PdZn$_3$ (No. 139) by r2SCAN => N(E) within ~0.4 eV of E$_F$ 0.222 states/eV per atom
Sr3PdP4 (Immm), Na substituting for Sr (8-fold site), 1 in 12 by BEEF-vdW => N(E) within ~0.4 eV of E$_F$ 0.303 states/eV per atom
La$_2$AgGa$_{10}$ (No. 12), indium substitutional on gallium (site 1 of 4), sublattice concentration 1/40 by PBEsol => N(E) within ~0.4 eV of E$_F$ 0.308 states/eV per atom
Hf$_7$TiC$_6$N$_2$ (No. 8), phosphorus substitutional on nitrogen (site 2 of 2), sublattice concentration 1/4 by HSE06 => N(E) within ~0.4 eV of E$_F$ 0.117 states/eV per atom